Relaxed structures from a DFT study of these cases:
- the reaction Al* + NH3(g) → Al(NH3)* at a top Al atom (originally bonded to 5 F) on amorphous AlF3
- the reaction Al(NH3)* + 3 F* → Al vacancy + AlF3(NH3)(g) at a top Al atom (originally bonded to 5 F) on amorphous AlF3
- the reaction Al* + 3 F* → Al vacancy + AlF3(g) at a top Al atom (originally bonded to 5 F) on amorphous AlF3
- the reaction Al* + 3 F* + NH3(g) → Al vacancy + AlF3(NH3)(g) at a top Al atom (originally bonded to 5 F) on amorphous AlF3
- a top Al atom (originally bonded to 5 F) carrying 1 NH3 on amorphous AlF3

They can include metastable forms and reference structures, such as a clean host or a free molecule. Learned potentials proposed many of the starting structures, and made any amorphous part.

A slab (Al26F78H3N), relaxed in r2SCAN+rVV10 with the first 46 atoms held:
108
Lattice="11.8 0 0 0 11.8 0 0 0 30" pbc="T T F"
F 4.232 4.825 6
F 7.532 1.779 6.13
F 10.342 5.325 6.443
F 2.016 9.974 6.829
F 7.903 9.888 6.899
Al 4.697 4.267 7.444
F 6.122 3.341 7.53
Al 11.364 5.458 7.707
F 3.71 11.646 7.723
Al 7.35 1.844 7.753
F 1.009 4.67 7.779
F 11.747 7.155 7.963
F 8.115 0.281 8.149
F 3.412 3.431 8.271
Al 2.283 10.611 8.316
F 5.844 1.202 8.478
F 8.47 3.032 8.482
Al 7.776 10.323 8.475
F 5.192 5.487 8.572
F 8.336 5.902 8.649
F 10.634 9.55 8.709
F 6.002 10.549 8.81
F 1.229 0.101 8.916
F 10.462 4.67 9.047
F 7.917 8.578 9.028
F 1.334 9.37 9.172
Al 4.735 11.797 9.189
F 10.519 0.716 9.45
Al 11.653 8.364 9.37
F 3.644 1.397 9.634
Al 8.75 4.389 9.651
F 3.485 10.546 9.693
F 10.215 7.314 9.765
F 1.349 2.265 10.023
F 6.98 4.283 10.031
F 1.316 7.132 9.981
Al 8.42 7.184 9.966
Al 3.026 3.008 10.056
Al 0.193 0.911 10.197
F 8.186 10.702 10.195
F 4.612 3.821 10.345
F 2.213 4.594 10.252
F 6.625 6.798 10.317
F 7.722 1.379 10.414
Al 5.566 5.362 10.387
F 4.015 6.357 10.532
F 5.316 0.186 10.876
F 8.832 5.683 10.906
F 9.314 3.317 10.958
Al 2.286 6.214 11.13
F 11.508 9.007 11.092
F 0.589 11.41 11.333
Al 8.419 0.197 11.379
F 11.223 1.861 11.517
F 8.605 8.186 11.461
F 3.244 2.485 11.798
F 9.952 11.146 11.786
F 0.725 5.868 11.942
F 5.208 9.759 12.044
F 5.884 5.055 12.166
F 2.465 7.536 12.34
F 3.072 5.12 12.433
Al 11.437 10.214 12.404
Al 10.036 2.778 12.526
F 7.087 11.559 12.478
F 3.409 11.707 12.527
F 8.947 1.392 12.598
F 11.065 4.202 12.564
Al 5.26 11.471 12.591
F 5.316 7.318 12.656
F 10.199 6.722 12.849
F 1.353 1.822 13.063
F 7.718 6.554 13.118
F 1.111 9.472 13.107
Al 8.878 7.969 13.239
Al 3.148 1.539 13.318
F 10.185 9.256 13.26
F 4.965 1.294 13.428
Al 11.541 5.695 13.422
F 7.315 8.999 13.41
F 8.86 3.731 13.534
Al 5.503 8.84 13.6
Al 6.123 6.039 13.681
F 11.637 11.457 13.775
F 10.902 2.138 13.995
F 3.756 8.813 14.002
Al 2.958 4.912 14.123
F 0.49 7.15 14.088
Al 2.033 8.182 14.052
F 1.188 4.705 14.205
F 5.459 10.589 14.183
F 3.218 3.157 14.273
F 4.707 5.16 14.398
Al 0.514 1.112 14.481
F 2.382 0.714 14.717
F 2.776 6.541 14.718
F 7.109 4.967 14.784
F 10.47 5.165 14.81
F 5.925 7.484 14.838
F 9.016 7.779 14.927
Al 8.814 4.478 15.17
F 1.74 8.848 15.55
F 0.319 1.356 16.093
F 8.841 3.107 16.087
H 8.831 6.725 16.263
N 8.761 5.775 16.653
H 7.912 5.709 17.204
H 9.541 5.634 17.286

A slab (Al26F78H3N), relaxed in r2SCAN+rVV10 with the first 46 atoms held:
108
Lattice="11.8 0 0 0 11.8 0 0 0 30" pbc="T T F"
F 4.232 4.825 6
F 7.532 1.779 6.13
F 10.342 5.325 6.443
F 2.016 9.974 6.829
F 7.903 9.888 6.899
Al 4.697 4.267 7.444
F 6.122 3.341 7.53
Al 11.364 5.458 7.707
F 3.71 11.646 7.723
Al 7.35 1.844 7.753
F 1.009 4.67 7.779
F 11.747 7.155 7.963
F 8.115 0.281 8.149
F 3.412 3.431 8.271
Al 2.283 10.611 8.316
F 5.844 1.202 8.478
F 8.47 3.032 8.482
Al 7.776 10.323 8.475
F 5.192 5.487 8.572
F 8.336 5.902 8.649
F 10.634 9.55 8.709
F 6.002 10.549 8.81
F 1.229 0.101 8.916
F 10.462 4.67 9.047
F 7.917 8.578 9.028
F 1.334 9.37 9.172
Al 4.735 11.797 9.189
F 10.519 0.716 9.45
Al 11.653 8.364 9.37
F 3.644 1.397 9.634
Al 8.75 4.389 9.651
F 3.485 10.546 9.693
F 10.215 7.314 9.765
F 1.349 2.265 10.023
F 6.98 4.283 10.031
F 1.316 7.132 9.981
Al 8.42 7.184 9.966
Al 3.026 3.008 10.056
Al 0.193 0.911 10.197
F 8.186 10.702 10.195
F 4.612 3.821 10.345
F 2.213 4.594 10.252
F 6.625 6.798 10.317
F 7.722 1.379 10.414
Al 5.566 5.362 10.387
F 4.015 6.357 10.532
F 5.315 0.193 10.878
F 9.358 3.314 10.917
F 8.837 5.688 10.899
Al 2.295 6.215 11.126
F 11.491 8.983 11.112
F 0.556 11.398 11.335
Al 8.435 0.194 11.368
F 8.626 8.223 11.434
F 11.227 1.87 11.526
F 3.244 2.479 11.801
F 9.923 11.054 11.818
F 0.749 5.849 11.942
F 5.282 9.774 12.046
F 5.861 5.069 12.179
F 2.48 7.552 12.316
F 3.1 5.127 12.438
Al 11.418 10.188 12.422
Al 9.994 2.817 12.54
F 7.101 11.573 12.479
F 9 1.34 12.579
Al 5.282 11.49 12.594
F 3.428 11.703 12.555
F 11.099 4.198 12.66
F 5.314 7.346 12.66
F 10.229 6.71 12.792
F 7.675 6.567 12.958
F 1.353 1.817 13.068
F 1.118 9.489 13.093
Al 8.886 7.9 13.172
Al 3.15 1.546 13.328
F 4.974 1.306 13.44
Al 11.584 5.712 13.434
F 10.175 9.175 13.352
F 8.813 3.677 13.451
F 7.404 8.972 13.482
Al 5.527 8.865 13.605
Al 6.141 6.08 13.689
F 11.618 11.438 13.79
F 10.886 2.119 14.017
F 0.534 7.189 14.046
Al 2.07 8.209 14.028
F 3.766 8.881 13.955
Al 3.009 4.931 14.13
F 1.24 4.744 14.242
F 5.508 10.605 14.188
F 3.241 3.168 14.273
F 4.774 5.146 14.424
Al 0.501 1.105 14.473
F 2.37 0.733 14.736
F 2.849 6.579 14.683
F 5.907 7.553 14.833
F 10.571 5.395 14.908
F 8.958 7.3 14.87
F 7.243 5.345 14.961
H 8.707 3.151 15.292
F 1.773 8.874 15.525
Al 8.918 5.619 15.619
F 0.265 1.346 16.09
N 8.965 3.697 16.114
H 9.885 3.375 16.404
H 8.324 3.491 16.873
F 8.884 6.158 17.18
